Simulation summary

Within r2SCAN+rVV10, Co2PtS3 [No. 139] is found to have a net moment of 0.00 μB/atom.